[r2SCAN] Pb2ZrTiO6 (space group R3m, no. 160), Re(Zr): distance between Re and its nearest neighbor O in the -3 charge state = 2.07 Å, distance of the Re atom from the lattice site, charge -3 = 0.11 Å